Within LDA, a two-dimensional crystal of W₂ReS₅Se [Cm] (2-layer slab) (remark: doubtful) is found to have an E_vac − EF of 4.57 eV.
Within LDA, Sr₂Ag [I4/mcm] is found to have a DOS within ~0.2 eV of EF of 0.857 states/eV per atom.
PbMn2O6 [P-31m] was studied in PBEsol+DMFT (remark: not the ground state), where its largest paramagnetic-state d-shell local moment at long times equals 2.853 μB and its instantaneous d-shell moment (maximum over sites) equals 3.075 μB.
Within r2SCAN, a Pb₃Sn₂Se₅(112̄0) slab [R3̄m] (6.4 Å thick layer) is found to have a surface energy σ of 0.50 J m⁻².
MnIrCoAl [F4̄3m] was studied in r2SCAN (remark: without LO-TO splitting), where its highest Γ-point phonon frequency equals 333 cm-1.
Within r2SCAN, the (101) facet of LaOBr (lanthanum oxybromide) [P4/nmm] (14.3 Å thick layer) is found to have a conduction band minimum below the vacuum level of 0.76 eV.
A thin film exposing the (010) face of Sr₄RhAg (ca. 14 Å thick, in the ordered crystal's own setting, outermost Sr sites occupied by Ca) was studied in vdW-DF-C09, where its calculated band gap equals 0.00 eV.
Within r2SCAN, TaV₂Ni₆Zn₃ [Cmmm] is found to have an atomic volume of 12.0 Å^3/atom.
a NbMoN(112̄0) slab [P3m1] (7.7 Å thick layer) was studied in PBEsol, where its E_vac − EF equals 3.95 eV.
Nickel substituting for silicon (next to 6 Hf and 2 Si) in HfSi₂ (hafnium disilicide) [C2/c] (1 out of 20) was studied in HSE06, where its substitution energy E_sub equals -0.30 eV.
A neutral Se vacancy (site 1 of 3) in Pb5SSe3Te [Cm] (30-atom cell, from the pure elements) was studied in SevenNet-l3i5 (machine-learned potential), where its defect formation energy equals 1.79 eV.
Within PBEsol+SOC, rhenium substituting for iron in L12 Ni₃Fe (1 out of 8) is found to have a DOS within ~0.4 eV of EF of 0.976 states/eV per atom, a total spin magnetic moment of the cell of 34.06 μB, a highest spin moment of any atom of 2.980 μB and a maximum absolute local orbital moment of 0.058 μB.